Relaxed structures from a DFT study of SiI2 adsorbed on Si-terminated Mo3Si(110) precovered with 14.8 N per nm²

They can include metastable forms and reference structures, such as a clean host or a free molecule. Learned potentials proposed many of the starting structures, and made any amorphous part.

A slab (I2Mo48N20Si25), relaxed in rev-vdW-DF2 with the first 32 atoms held:
95
Lattice="11.9807 0 0 -3.9936 11.2955 0 0 0 22.5" pbc="T T F"
Si 5.99 0 6
Si 9.984 1.412 6
Si 1.997 2.824 6
Si 5.99 4.236 6
Si -1.997 5.648 6
Si 1.997 7.06 6
Si 5.99 8.472 6
Si -1.997 9.884 6
Mo 0.499 0.706 6.865
Mo 3.494 0.706 6.865
Mo -0.499 3.53 6.865
Mo 8.486 3.53 6.865
Mo 4.493 6.354 6.865
Mo 7.488 6.354 6.865
Mo 0.499 9.178 6.865
Mo 3.494 9.178 6.865
Mo 7.987 0.706 7.729
Mo 5.99 2.118 7.729
Mo 3.994 3.53 7.729
Mo 1.997 4.942 7.729
Mo 0 6.354 7.729
Mo -1.997 7.766 7.729
Mo 7.987 9.178 7.729
Mo 5.99 10.589 7.729
Mo 1.498 2.118 8.594
Mo 10.483 2.118 8.594
Mo 6.489 4.942 8.594
Mo 9.485 4.942 8.594
Mo 2.496 7.766 8.594
Mo 5.491 7.766 8.594
Mo -1.498 10.589 8.594
Mo 1.498 10.589 8.594
Si 0.014 4.255 9.336
Si 3.982 1.395 9.403
Si 8 2.785 9.407
Si 3.995 5.647 9.403
Si 7.962 7.082 9.392
Si -0.043 8.452 9.395
Si 7.944 11.28 9.418
Si 4.013 9.923 9.467
Mo -2.558 9.091 10.313
Mo 9.423 0.665 10.431
Mo 5.523 3.342 10.388
Mo 2.64 3.612 10.419
Mo 1.465 6.207 10.408
Mo -1.405 6.425 10.47
Mo 6.616 9.217 10.542
Mo 6.43 0.792 10.67
Mo 0.009 2.199 10.935
Mo 7.88 4.937 10.941
Mo 1.939 9.11 10.943
Mo 3.978 7.795 11.046
Mo 10.009 3.622 11.115
Mo 5.958 6.336 11.096
Mo -0.071 10.62 11.066
Mo 1.941 0.8 11.241
N 4.244 3.559 11.889
N 0.205 6.277 11.934
N 8.116 0.91 12.028
N 9.58 5.547 11.992
N 8.077 9.39 12.035
Mo 8.478 7.375 12.091
Mo 3.508 5.335 12.174
Mo -0.517 8.173 12.194
N -0.265 3.628 12.297
Mo 4.32 10.259 12.27
N 5.177 0.358 12.462
Mo 7.596 2.729 12.492
Mo 7.187 11.289 12.533
Mo 3.926 1.828 12.613
Si -2.277 9.948 12.759
N 5.34 5.936 13.225
Si 2.535 7.548 13.196
N 4.085 8.329 13.188
N 1.304 8.752 13.192
Si 2.056 10.354 13.158
N 1.17 0.169 13.35
Si 5.702 7.676 13.26
N 9.438 3.367 13.404
Mo 0.538 4.98 13.459
Si 6.783 5.028 13.487
N -1.902 8.405 13.467
Si 11.001 2.572 13.642
Si 9.494 5.116 13.717
N 2.334 5.917 13.7
N 10.451 0.947 13.846
N 6.547 3.327 13.82
Si 1.634 1.701 14.02
N 8.067 5.904 14.186
N 3.292 1.877 14.307
N -0.906 5.482 14.36
Si 6.56 9.587 14.396
N 0.497 2.814 14.541
I 4.375 10.532 15.445
I 8.085 9.258 16.33

A slab (I2Mo48N20Si25), relaxed in rev-vdW-DF2 with the first 32 atoms held:
95
Lattice="11.9807 0 0 -3.9936 11.2955 0 0 0 22.5" pbc="T T F"
Si 5.99 0 6
Si 9.984 1.412 6
Si 1.997 2.824 6
Si 5.99 4.236 6
Si -1.997 5.648 6
Si 1.997 7.06 6
Si 5.99 8.472 6
Si -1.997 9.884 6
Mo 0.499 0.706 6.865
Mo 3.494 0.706 6.865
Mo -0.499 3.53 6.865
Mo 8.486 3.53 6.865
Mo 4.493 6.354 6.865
Mo 7.488 6.354 6.865
Mo 0.499 9.178 6.865
Mo 3.494 9.178 6.865
Mo 7.987 0.706 7.729
Mo 5.99 2.118 7.729
Mo 3.994 3.53 7.729
Mo 1.997 4.942 7.729
Mo 0 6.354 7.729
Mo -1.997 7.766 7.729
Mo 7.987 9.178 7.729
Mo 5.99 10.589 7.729
Mo 1.498 2.118 8.594
Mo 10.483 2.118 8.594
Mo 6.489 4.942 8.594
Mo 9.485 4.942 8.594
Mo 2.496 7.766 8.594
Mo 5.491 7.766 8.594
Mo -1.498 10.589 8.594
Mo 1.498 10.589 8.594
Si 0.008 4.26 9.337
Si 3.987 1.393 9.393
Si 7.993 2.813 9.391
Si 4.019 5.635 9.415
Si 7.951 7.069 9.402
Si -0.021 8.434 9.393
Si 4.058 9.892 9.444
Si 7.979 11.278 9.413
Mo -2.582 9.081 10.305
Mo 9.533 0.636 10.428
Mo 2.622 3.628 10.387
Mo 1.484 6.199 10.403
Mo 6.713 0.703 10.505
Mo 5.485 3.311 10.519
Mo -1.41 6.433 10.459
Mo 6.614 9.232 10.551
Mo 0.031 2.201 10.932
Mo 7.867 4.911 10.974
Mo 3.97 7.818 11.033
Mo 1.926 9.204 10.961
Mo -0.157 10.582 11.044
Mo 10.019 3.625 11.117
Mo 5.943 6.337 11.116
Mo 1.938 0.784 11.216
N 5.941 1.87 11.929
N 0.225 6.286 11.916
N 8.282 0.979 11.973
N 4.055 3.495 11.953
N 9.591 5.543 11.984
N 8.07 9.377 12.05
Mo 8.452 7.353 12.129
Mo 3.546 5.333 12.195
Mo -0.533 8.157 12.219
N -0.247 3.64 12.282
Mo 4.156 10.32 12.261
Mo 4.088 1.62 12.635
Mo 7.569 2.804 12.618
Mo 7.201 11.288 12.578
Si -2.281 9.949 12.751
Si 1.602 10.581 13.017
N 1.264 8.769 13.129
Si 2.501 7.595 13.19
Si 5.658 7.751 13.237
N 4.031 8.381 13.164
N 1.171 0.173 13.339
N 5.37 5.997 13.271
Mo 0.599 4.99 13.449
N 9.504 3.407 13.509
N -1.91 8.412 13.477
Si 6.836 5.135 13.568
Si -0.912 2.628 13.678
Si 9.559 5.157 13.725
N 2.363 5.957 13.699
N 10.555 0.998 13.89
Si 1.732 1.694 13.953
N 6.701 3.489 14.043
N 8.16 6.053 14.14
N 3.393 1.685 14.306
N -0.831 5.529 14.348
Si 6.458 9.654 14.422
N 0.637 2.866 14.476
I 4.231 10.678 15.255
I 7.923 9.327 16.393

A slab (I2Mo48N20Si25), relaxed in rev-vdW-DF2 with the first 32 atoms held:
95
Lattice="11.9807 0 0 -3.9936 11.2955 0 0 0 22.5" pbc="T T F"
Si 5.99 0 6
Si 9.984 1.412 6
Si 1.997 2.824 6
Si 5.99 4.236 6
Si -1.997 5.648 6
Si 1.997 7.06 6
Si 5.99 8.472 6
Si -1.997 9.884 6
Mo 0.499 0.706 6.865
Mo 3.494 0.706 6.865
Mo -0.499 3.53 6.865
Mo 8.486 3.53 6.865
Mo 4.493 6.354 6.865
Mo 7.488 6.354 6.865
Mo 0.499 9.178 6.865
Mo 3.494 9.178 6.865
Mo 7.987 0.706 7.729
Mo 5.99 2.118 7.729
Mo 3.994 3.53 7.729
Mo 1.997 4.942 7.729
Mo 0 6.354 7.729
Mo -1.997 7.766 7.729
Mo 7.987 9.178 7.729
Mo 5.99 10.589 7.729
Mo 1.498 2.118 8.594
Mo 10.483 2.118 8.594
Mo 6.489 4.942 8.594
Mo 9.485 4.942 8.594
Mo 2.496 7.766 8.594
Mo 5.491 7.766 8.594
Mo -1.498 10.589 8.594
Mo 1.498 10.589 8.594
Si 0.007 4.26 9.335
Si 3.98 1.393 9.407
Si 7.999 2.791 9.407
Si 3.981 5.648 9.399
Si 7.963 7.087 9.398
Si -0.026 8.467 9.393
Si 7.957 11.262 9.421
Si 4.015 9.916 9.465
Mo -2.541 9.049 10.323
Mo 9.425 0.655 10.412
Mo 5.51 3.344 10.38
Mo 2.622 3.615 10.418
Mo 1.431 6.223 10.395
Mo -1.419 6.46 10.465
Mo 6.635 9.186 10.544
Mo 6.417 0.81 10.655
Mo -0.004 2.192 10.928
Mo 7.88 4.941 10.944
Mo 1.956 9.108 10.951
Mo 10.003 3.636 11.104
Mo 5.946 6.319 11.086
Mo 3.985 7.789 11.056
Mo -0.064 10.616 11.07
Mo 1.945 0.786 11.23
N 4.231 3.561 11.883
N 0.184 6.282 11.937
N 8.111 0.907 11.995
N 9.551 5.64 12.001
N 8.138 9.314 12.012
Mo 3.479 5.336 12.169
Mo -0.495 8.179 12.247
Mo 4.347 10.26 12.248
N -0.262 3.626 12.291
Mo 8.266 7.331 12.419
N 5.188 0.358 12.456
Mo 7.597 2.725 12.472
Mo 7.23 11.261 12.463
Mo 3.925 1.823 12.601
Si -2.239 9.938 12.746
N 5.302 5.91 13.205
Si 2.582 7.561 13.215
N 4.143 8.339 13.201
N 1.345 8.764 13.203
Si 2.089 10.37 13.156
N 1.184 0.156 13.325
Si 5.75 7.649 13.271
N 9.443 3.363 13.387
Mo 0.531 4.991 13.445
Si 6.746 4.995 13.433
N -1.883 8.413 13.504
Si 11.003 2.552 13.619
Si 9.513 5.099 13.69
N 2.324 5.928 13.702
N 10.444 0.915 13.76
N 6.557 3.308 13.819
Si 1.63 1.681 14.02
N 8.052 5.911 14.109
N 3.29 1.867 14.295
N -0.914 5.47 14.371
Si 6.521 9.697 14.422
N 0.48 2.776 14.543
I 4.322 10.601 15.498
I 8.069 9.46 16.367

A slab (Mo48N20Si24), relaxed in rev-vdW-DF2 with the first 32 atoms held:
92
Lattice="11.9807 0 0 -3.9936 11.2955 0 0 0 22.5" pbc="T T F"
Si 5.99 0 6
Si 9.984 1.412 6
Si 1.997 2.824 6
Si 5.99 4.236 6
Si -1.997 5.648 6
Si 1.997 7.06 6
Si 5.99 8.472 6
Si -1.997 9.884 6
Mo 0.499 0.706 6.865
Mo 3.494 0.706 6.865
Mo -0.499 3.53 6.865
Mo 8.486 3.53 6.865
Mo 4.493 6.354 6.865
Mo 7.488 6.354 6.865
Mo 0.499 9.178 6.865
Mo 3.494 9.178 6.865
Mo 7.987 0.706 7.729
Mo 5.99 2.118 7.729
Mo 3.994 3.53 7.729
Mo 1.997 4.942 7.729
Mo 0 6.354 7.729
Mo -1.997 7.766 7.729
Mo 7.987 9.178 7.729
Mo 5.99 10.589 7.729
Mo 1.498 2.118 8.594
Mo 10.483 2.118 8.594
Mo 6.489 4.942 8.594
Mo 9.485 4.942 8.594
Mo 2.496 7.766 8.594
Mo 5.491 7.766 8.594
Mo -1.498 10.589 8.594
Mo 1.498 10.589 8.594
Si -0.004 4.242 9.348
Si 3.949 1.416 9.41
Si 7.966 2.805 9.383
Si 3.98 5.643 9.428
Si 7.968 7.057 9.389
Si 0 8.479 9.4
Si 3.99 9.894 9.429
Si 7.952 11.294 9.406
Mo 9.366 0.628 10.306
Mo 1.447 6.276 10.322
Mo -2.493 8.952 10.329
Mo 5.428 3.384 10.39
Mo -1.386 6.43 10.48
Mo 6.631 9.224 10.459
Mo 6.352 0.835 10.626
Mo 2.472 3.65 10.569
Mo 9.96 3.505 11.029
Mo 7.89 4.914 10.955
Mo 1.996 9.145 11.002
Mo 1.924 0.678 11.143
Mo -0.048 2.206 11.079
Mo 5.978 6.319 11.114
Mo 4.062 7.867 11.08
Mo -0.053 10.61 11.062
N 8.042 0.974 11.86
N 0.175 6.311 11.891
N 4.141 3.534 11.954
N 9.63 5.501 11.992
N 8.18 9.17 11.974
N 0.912 3.582 12.17
Mo 3.59 5.401 12.199
Mo 4.448 10.408 12.241
Mo 7.222 11.05 12.155
Mo -0.434 8.199 12.335
Mo 7.473 2.743 12.419
N 5.127 0.399 12.471
Mo 8.315 7.186 12.478
Mo 3.757 1.793 12.645
Si -2.264 9.857 12.726
N 1.075 0.067 13.172
N 9.448 3.122 13.24
N 1.456 8.87 13.213
Mo 0.77 5.107 13.263
N 5.396 5.938 13.266
Si 5.91 7.645 13.338
Si 2.776 7.734 13.251
N 4.371 8.492 13.281
Si 2.165 10.522 13.258
N 9.933 0.152 13.49
Si 6.816 4.974 13.521
Si 10.554 1.816 13.627
N -1.77 8.456 13.609
Si 9.663 4.847 13.654
N 2.475 6.101 13.715
N 6.532 3.297 13.851
Si 1.237 1.51 14.087
N 8.237 5.735 14.14
N 2.878 1.893 14.234
N -0.737 5.135 14.254
N -0.159 2.115 14.704
